DFT results

- amorphous In-Ga-O with In:Ga = 1:5, Ga atom (bonded to 5 O; 3.75 Å from the defect) at an O vacancy holding one H (charge -1; as H on metal; the missing O was bonded to 3 Ga; nearest metals Ga at 1.4 Å, Ga at 1.9 Å, Ga at 2.0 Å, Ga at 3.2 Å and Ga at 3.5 Å): LAK on r2SCAN geometries (remark: such values missed their lab check; a learned potential made the glass; metals trap two of the electrons, and in HSE06 such forms are almost never as stable as charge +1; the sign means little, as η is near 1) gallium-71 quadrupolar coupling C_Q -10.7 MHz
- amorphous Ga-Zn-O with Ga:Zn = 2:1, O atom (bonded to 2 Ga and 2 Zn; 3.35 Å from the defect) at interstitial H (charge -1; as H on metal; nearest metals Ga at 1.6 Å, Zn at 1.8 Å, Ga at 3.0 Å, Ga at 3.1 Å and Ga at 3.2 Å): LAK on r2SCAN geometries (remark: such values missed their lab check; a learned potential made the glass; usually not the lowest form at this charge; includes a lasting rearrangement of the glass) ¹⁷O quadrupolar coupling constant C_Q -2.75 MHz
- amorphous Ta2O5 surface bearing 4.7 OH per square nanometre, etch step *Ta + *OH + HCl(g) → *Ta-Cl + H2O(g) (HCl turning OH into H2O), 1.27 nm² cell: RPBE//r2SCAN+rVV10 (remark: not checked against measurements; a barrierless path may exist; a higher saddle may lie on the way; one patch of a glass that a learned potential made; the saddle covers only a later part of the step; the saddle covers only part of the step; the surface is metastable, as it has a lower form) E_a,rev (from the adsorbed products) -0.01 eV
- amorphous In-Ga-Zn-O (In:Ga:Zn = 1:2:1), O atom (bonded to 1 In, 1 Ga and 1 Zn; 3.10 Å from the defect) at interstitial H (charge -1; as a hydroxyl; nearest metals Zn at 2.5 Å, Ga at 2.5 Å, Ga at 2.6 Å, Zn at 2.9 Å and Ga at 3.1 Å): r2SCAN (remark: not checked against measurements; a learned potential made the glass; it may ionize in a larger cell; metals trap two of the electrons, and in HSE06 such forms are almost never as stable as charge +1; includes a lasting rearrangement of the glass; without the cell's charged background, about 0.2 eV higher per unit of positive charge; with the core hole its sign may differ) initial-state O 1s binding energy relative to the average for oxygen in the defect-free film -0.52 eV, defect-induced initial-state shift in the O 1s binding energy of the same atom -0.33 eV
- wurtzite ZnO (No. 186), tin-on-zinc substitution complexed with a copper-on-zinc substitution (Sn_Zn–Cu_Zn), charge +2, spin 1/2, about C1 symmetry, nucleus: O with 4 Zn at 1.96 to 1.98 Å, 4.88 Å from the atom with the most spin: r2SCAN on HSE06 geometries ¹⁷O quadrupolar coupling constant C_Q -0.34 MHz, spin-up minus spin-down electron count in the atom's Voronoi cell 0.008 electrons
- Mg3CdTe4 (No. 215), silicon-on-cadmium substitution (Si_Cd), an ordered alloy: DD-RSH-CAM max. stable charge state q 2 e, lowest stable charge state -1 e
- PtAl2 (No. 225), palladium-on-aluminum substitution (Pd_Al): r2SCAN QTAIM atomic charge q(Pd) -0.37 e, μ(Pd) 0 μB, trace of the relaxation volume tensor 0.6 Å3, d_min(Pd-Pt) 2.65 angstrom, d_min(Pd-Al) 2.91 angstrom
- cubic BN, silicon-on-boron substitution complexed with a carbon-on-nitrogen substitution (Si_B–C_N), charge +1, spin 1/2, about C3v symmetry: r2SCAN on HSE06 geometries (remark: probably depends on the cell's size) N↑ − N↓ summed over all B atoms 0.01 electrons, N↑ − N↓ summed over all C atoms 0.18 electrons, N↑ − N↓ summed over all N atoms 0.77 electrons, N↑ − N↓ summed over all Si atoms 0.04 electrons
- hexagonal La2O3 (No. 164), manganese-on-lanthanum substitution (Mn_La), charge -1, spin 5/2, about C3v symmetry, nucleus: O with 5 La at 2.43 to 2.81 Å, 3.4 Å from the atom with the most spin, mean of 3 alike: HSE06 oxygen-17 hyperfine interaction tensor eigenvalue closest to zero -0.34 MHz, oxygen-17 hyperfine interaction tensor eigenvalue with the middle absolute value -0.38 MHz, largest-magnitude principal value of the ¹⁷O hyperfine tensor -1.81 MHz, core-polarization contribution to the ¹⁷O isotropic hyperfine coupling constant 0.22 MHz
- initially bare cubic TaN(100), then modified (added F: 5.2 per nm²), recoil ejection of F from the surface, kick along the outward normal to the F atom, which has 1 F-Ta bond to the surface and is outermost, 0.77 nm² cell at 0 K: r2SCAN molecular dynamics (remark: not checked against measurements; the fragment may still share charge with the slab where its flight was stopped; r2SCAN probably overstates the slab's magnetism) estimated residual outward kinetic energy of F after escape, for a recoil energy of 6.21 eV 0.22 eV
- Hf0.5Zr0.5O2 + 3.12 at.% Ba (cation basis), orthorhombic Pbca, antipolar, with 1.56% of O sites empty to balance the dopant charge, clamped to the polar phase's (001) plane at +2% biaxial strain, in its own lowest orientation, one quasi-random Zr16Hf15BaO63 cell: HSE06 on r2SCAN+rVV10 geometries (remark: not checked against measurements) calculated band gap (counting any defect levels) 5.49 eV
- one O atom on free-standing monolayer h-BN with a divacancy, where it lands: RPBE-D3(0) on r2SCAN+rVV10 geometries m_opp,max within the PAW sphere 0.54 μB, m_max in the PAW sphere 0.54 μB
- monoclinic HfO2 (No. 14), scandium-on-hafnium substitution complexed with a sulfur-on-oxygen substitution (Sc_Hf–S_O), charge +3, on the O site with 3 Hf at 2.04 to 2.14 Å: r2SCAN Bader charge of one Hf atom 3.0 Å from the defect center 2.62 e, Bader charge of one Hf atom 3.1 Å from the defect center 2.62 e, Bader charge of one O atom 3.1 Å from the defect center -1.30 e, Bader charge of one O atom 3.2 Å from the defect center -1.37 e, Bader charge of one O atom 3.4 Å from the defect center -1.33 e, Bader charge of one Hf atom 3.6 Å from the defect center 2.65 e
- SiH3Cl on the Ni-precovered (7.8 atoms nm⁻²), Ni/Si-terminated NiSi(111) surface, 1.16 nm² cell: RPBE//rev-vdW-DF2 (remark: the same calculation in rev-vdW-DF2 missed its lab check on clean surfaces; an adsorbed state may be short-lived; it may split as it lands) binding energy to the surface (negative if bound) -0.54 eV
- the gas-phase abstraction Rh(MeCp)(chd) + O → Rh(cyclo[CH2CHCHCHCHCH])(MeCp) + OH, chd: 1,3-cyclohexadiene: ωB97X-D3(BJ) R_C–H (reacting bond in reactant 1) 1.11 angstrom, Mayer bond order in reactant 1 of the C–H bond involved in the reaction 0.94, Hirshfeld atomic charge on rhodium in reactant 1 0.33 e, Hirshfeld atomic charge of the carbon at the reaction centre in the first reactant -0.08 e
- amorphous In-Zn-O with In:Zn = 5:1, Zn atom (bonded to 5 O; to 4 O without the defect; 2.25 Å from the defect) at an O vacancy (charge +2; the missing O was bonded to 2 In and 1 Zn; nearest metals Zn at 2.3 Å, In at 2.3 Å, In at 2.5 Å, Zn at 3.0 Å and Zn at 3.1 Å): LAK on r2SCAN geometries (remark: such values missed their lab check; a learned potential made the glass) nuclear quadrupole coupling constant C_Q of ⁶⁷Zn 28.2 MHz